First-principles data

Calculations on an unsupported (101) nanosheet comprising 4 cationic layers of orthorhombic Pca21-ZrO2 (polar c axis, bare surfaces) with r2SCAN+rVV10 (remark: this method missed its lab check) yield a deviation of the cation interplanar spacing d_1,2 from its bulk value (planes indexed from the surface with positive polarization charge) of -26.8 %, a deviation of the cation interplanar spacing d_2,3 from its bulk value (planes indexed from the surface with positive polarization charge) of 17.0 % and a deviation of the cation interplanar spacing d_3,4 from its bulk value (planes indexed from the surface with positive polarization charge) of -16.1 %.

With ωB97X-D3(BJ), we obtain for gaseous AuCl(N2)⁻ (doublet, in loosely held pieces, anion of: chloro(dinitrogen)gold) a harmonic wave number ν̃ of vibration 1 of 6 in order of increasing energy of 25 cm⁻¹, a harmonic wave number ν̃ of vibration 2 of 6 in order of increasing energy of 39 cm⁻¹, a harmonic wave number ν̃ of vibration 3 of 6 in order of increasing energy of 55 cm⁻¹, a harmonic wave number ν̃ of vibration 4 of 6 in order of increasing energy of 72 cm⁻¹, a harmonic wave number ν̃ of vibration 5 of 6 in order of increasing energy of 242 cm⁻¹ and a harmonic wave number ν̃ of vibration 6 of 6 in order of increasing energy of 2497 cm⁻¹.

Calculations on the reaction O-Ru(C5H5)* + N2H4 → O-Ru(NHNH2)* + CpH (co-reactant's ligand exchange; following O-H* + RuCp2 → O-Ru(C5H5)* + CpH; the grafted Ru is bonded to one O and one OH of the surface) on α-cristobalite SiO2(101) with 4.9 single silanols per nm² (1.63 nm² cell) with r2SCAN+rVV10 yield a ΔE_ZPE of the intrinsic activation barrier (adsorbed state → TS) of -0.18 eV, a zero-point vibrational contribution to the energy of the activated complex, relative to the separated reactants of -0.06 eV, a change in zero-point energy on adsorption, before reaction of 0.12 eV and a zero-point vibrational energy (ZPVE) correction to the reaction energy between separated reactants and separated products of -0.06 eV.

With r²SCAN, we obtain for a Zn atom (bonded to 4 O; 3.57 Å from the defect) at an O vacancy holding two H (charge +2; as one H on metal and a hydroxyl; the missing O was bonded to 2 Ga and 1 Zn; nearest metals Ga at 1.7 Å, Ga at 2.1 Å, Zn at 2.2 Å, Zn at 3.3 Å and Zn at 3.5 Å) in amorphous Ga-Zn-O with Ga:Zn = 1:1 (remark: not checked against measurements; a learned potential made the glass; without the cell's charged background, about 0.2 eV higher per unit of positive charge; with the core hole its sign may differ) an initial-state Zn 1s core-level binding energy shift relative to the Zn average in the defect-free film of 0.32 eV and an initial-state zinc 1s core-electron binding energy minus that of the same atom without the defect of 0.04 eV.

With ωB97M-V/SMD//B3LYP-D4 with no outer waters, we obtain for the aqueous conversion of [MoO2(H2PO4)2(OH)(H2O)]⁻ (distorted octahedral, singlet, ligand bound by 2 phosphoryl O, protonated at phosphoryl O ×4) to [MoO2(HPO4)(H3PO4)(OH)]⁻ (octahedral, singlet, ligand bound by 3 phosphoryl O, protonated at phosphoryl O ×4) (balanced by liquid water; ligand, in any protonation state: phosphate) (remark: not checked against measurements) a standard free energy change ΔG° at 25 °C of -1.0 kJ/mol.

With rev-vdW-DF2, we obtain for SiH2OCH(CH2N(CH3)2)(CH3) on Ni/Si-terminated NiSi(111) (remark: this method missed its lab check) a formation energy against CH4(g), NH3(g), H2O(g), SiH4(g) and H2(g) of 2.16 eV.

Calculations on gaseous GeCl4(NH3)⁺ (doublet, in loosely held pieces, cation of: amminetetrachlorogermanium) with ωB97X-D3(BJ) (remark: DFT may falsely share the charge between the ion's pieces) yield a Hirshfeld charge of the germanium atom of 0.46 e, a Hirshfeld q_min(Cl) of -0.05 e, a most positive chlorine Hirshfeld atomic charge of 0.04 e, a Hirshfeld spin on Ge of 0.01, a lowest Hirshfeld atomic spin density among the Cl atoms of 0.00 and a maximum Hirshfeld N_α − N_β on one Cl atom of 0.32.

Calculations on wurtzite AlN with Ti on 4.17% of the cation sites and C on 4.17% of the anion sites (stress-free, one quasi-random Al46Ti2C2N46 cell) with r2SCAN+rVV10 yield a volume per cation site of 20.99 Å^3, a c/a ratio of 1.592 and a ⟨u⟩ of 0.3828.

With r²SCAN, we obtain for F at the Mo/SiO2 coincidence phase boundary, (110) plane of Mo against the O-terminated (0001) plane of α-quartz SiO2 (1.19 nm² of interface per solute atom, surface cell ratio 17:6, relative rotation 4.7°, residual SiO2 strain -0.9% / -4.3%) (remark: not checked against measurements; an idealized interface, with no sites tried inside the SiO2; the partner has distorted; the conductor would break within itself first; the fracture surfaces are metastable; the bare oxygen-rich face may have a lower form) an E_seg^FS, solute from a bulk substitutional site in Mo to the Mo fracture surface (negative = binding) of -5.79 eV.

With HSE06 ΔSCF on r2SCAN geometries, we obtain for a Ga atom (with a share of the trapped electrons; neighbours O at 1.87, 1.91 and 1.96 Å; nearest metal In at 2.73 Å; 4.15 Å from the defect) at interstitial H (charge -1; as a hydroxyl; nearest metals Ga at 2.4 Å, Zn at 2.6 Å, In at 2.7 Å, In at 2.7 Å and Zn at 3.0 Å) in amorphous In-Ga-Zn-O (In:Ga:Zn = 1:3:6) (remark: not checked against measurements; a learned potential made the glass; metals trap two of the electrons, and in HSE06 such forms are almost never as stable as charge +1; without the cell's charged background, about 0.2 eV higher per unit of positive charge) a core-electron binding energy shift ΔCEBE of Ga 2p from the Ga mean in the defect-free film of -0.33 eV.

Calculations on the wet-etch step in which aqueous HF2⁻ breaks the Ge-Si bond of the SiGe cluster model Ge(GeH3)2(OH)-SiH3 (adduct-free direct pathway, 1 M etchant, 3 added explicit waters) with r2SCAN-D4/SMD//B3LYP-D4 (remark: this method missed its lab check) yield a Gibbs energy change ΔG for forming the prereaction complex from the separated reactants at 25 °C of 15.8 kJ/mol, a G(TS1) − G(separated reactants) for Ge-F formation and Ge-Si cleavage at 25 °C of 140.7 kJ/mol, a ΔG(separated reactants → intermediate) at 25 °C, with the bond cleaved and a new substituent on the central atom of 133.0 kJ/mol, a TS2 free energy referenced to the free reactants (H-transfer step, T = 25 °C) of 133.0 kJ/mol and a free energy of the product complex with respect to the isolated reactants at 25 °C of 3.7 kJ/mol.

With HSE06-D3(BJ)//r2SCAN+rVV10, we obtain for H2O adsorbed on a full inhibitor layer of pyrrole (bound by pyrrole + OH* → C4H4N* + H2O; 3.3 per nm²) on a-HfO2 with a surface OH coverage of 6.7 per nm² (1.19 nm² supercell) (remark: r2SCAN+rVV10 missed its lab check on layers' densities and losses; one patch of a glass that a learned potential made) an E_ads of the molecule (negative = bound) of -0.99 eV.

With r2SCAN with semicore states, we obtain for a Ga atom (bonded to 4 O at 1.82 to 1.87 Å) (the 3rd highest in coupling of 3 such) in low-density amorphous InGaZnO4 (5.53 g/cm³) (quenched sample no. 1, free of defects) (remark: such values missed their lab check; a learned potential made the glass) a ⁷¹Ga QCC (C_Q) of 13.8 MHz.

Calculations on an In atom (bonded to 5 O; to 6 O without the defect; 2.56 Å from the defect) at an O vacancy (charge +2; the missing O was bonded to 3 In; nearest metals In at 2.3 Å, In at 2.6 Å, In at 2.6 Å, Zn at 2.9 Å and In at 2.9 Å) in amorphous In-Ga-Zn-O (In:Ga:Zn = 5:1:3) with r²SCAN (remark: such values missed their lab check, which had only other elements; a learned potential made the glass) yield a ¹¹⁵In quadrupole coupling C_Q (eQV_zz/h) of 227 MHz and an electric-field-gradient (EFG) asymmetry η of 0.39.

With harmonic transition-state theory on RPBE//rev-vdW-DF2, we obtain for the elementary step SiH2F* + * → SiHF* + H* on Mo5Si3(110) with Si termination (remark: the barrier may be too low, as DFT didn't follow the whole path) a log10 of the rate constant of the forward reaction in s⁻¹ at 200 °C of 6.9, a log10 of the rate constant of the forward reaction in s⁻¹ at 300 °C of 8.0, a log10 of the rate constant of the forward reaction in s⁻¹ at 400 °C of 8.7 and a lg(k_rev/s⁻¹) at 300 °C, site-normalised, unit coverages of 7.4.

With LAK ΔSCF on r2SCAN geometries, we obtain for an O atom (bonded to 1 Al at 1.81 Å and 3 Mo at 2.09 to 2.15 Å; 1.3 Å outside the electrode's outer plane) in a stack of Mo(110)/a-Al2O3/Mo(110) (remark: atoms' shifts narrowly missed their lab check; one small model of the interface; the stack has a lower, rebuilt form; the shift's zero is unsure by a few tenths of an eV) an O 1s BE shift (reference: mean peak position in amorphous Al2O3, 3–5.5 Å from the metal) of -0.51 eV.

Calculations on the gas-phase reaction InH3(SMe2) → InH3 + Me2S with CCSD(T)//PBE0-D3(BJ) yield a BDE at 298 K of 64.9 kJ/mol.

Calculations on the gas-phase reaction GeMe3(NEt2) → GeHMe3 + EtN=CHMe with PBE0-D3(BJ) yield a size of the imaginary frequency along the reaction coordinate at the transition state of 670 cm⁻¹, a length of the C-H bond being cleaved at the first-order saddle point of 2.083 Å, a length of the Ge-N bond being cleaved at the first-order saddle point of 1.994 Å and an internuclear distance of the partially formed Ge-H bond in the activated complex of 1.996 Å.

With r2SCAN+rVV10, we obtain for the tetragonal P42/nmc phase of HfO2 with Al (3.12% of cation sites) and Gd (3.12% of cation sites), charge-balanced by vacancies on 1.56% of the O sublattice (fully relaxed Hf30AlGdO63 supercell, one special quasi-random structure) (remark: not checked against measurements; the tetragonal cell is distorted, and is tetragonal only on average) a smallest pseudocubic lattice constant of 5.064 Å, a second-longest pseudocubic lattice parameter of 5.071 Å and a long-axis lattice parameter of the pseudocubic cell of 5.185 Å.

Calculations on SiHCl3* dissociation to SiHCl2* + Cl* at the (0001) surface of cobalt with r2SCAN+rVV10//rev-vdW-DF2 (remark: the same calculation in rev-vdW-DF2 missed its lab check; it probably has a faster way to split; the saddle is mainly another motion than the bond's breaking; a reactant or product has no intact minimum; further bonds break past the saddle) yield an E_TS − E_IS, with the adsorbed reactant as initial state of 0.35 eV and a transition-state energy relative to the gas-phase reactant of -0.18 eV.

With r2SCAN with spin–orbit coupling + Boltzmann transport with a constant mean free path, we obtain for hexagonal BaMg2 (space group #194) (DFT-r2SCAN optimised crystal structure) (remark: the same calculation in r2SCAN missed its lab check; so anisotropic that a polycrystal's value can lie far from the mean) a single-band carrier concentration at 295 K from the absolute value of the mean R_H of 0.930 ×10²² cm⁻³ and a 295 K Hall mobility per nm of MFP of 2.85 cm2/V·s.

With B2GP-PLYP-D3(BJ)//ωB97X-D3(BJ), we obtain for the gas-phase dissociative electron attachment e⁻ + GaMe2(SMe) → GaMe2⁻ + SMe (remark: not checked against measurements) a reaction threshold energy from thermochemistry at 0 K of 2.66 eV.

With scalar-relativistic r2SCAN, we obtain for the Ir + Pt system (two neutral atoms in free space) (lowest-energy spin-unrestricted solution found) a ⟨S²⟩(R = 1.6 Å) of 3.77, a ⟨S²⟩(R = 1.8 Å) of 3.77, a ⟨S²⟩(R = 2 Å) of 3.77 and a ⟨S²⟩(R = 2.2 Å) of 3.81.

With transition-state theory on rev-vdW-DF2//r2SCAN+rVV10, we obtain for the reaction Hf(NMe2)4 → C8H23HfN4* + H* (by C-H scission; Hf(NMe2)4 = tetrakis(dimethylamido)hafnium) at a full inhibitor layer of C6H6 (bound by C6H6 → C6H5* + ½ H2; 2.7 per nm²) on clean W(110) surface (1.48 nm² supercell, gas pressure 10 Pa) (remark: not checked against measurements; with estimated vibrations) an Arrhenius activation energy of the surface reaction starting from the adsorbed state at 250 °C of 1.34 eV, a common logarithm of the forward reaction rate coefficient (per second, from the adsorbed state) at 250 °C of -4.4 and a log10 γ (γ = reaction probability per collision) at 250 °C of -16.9.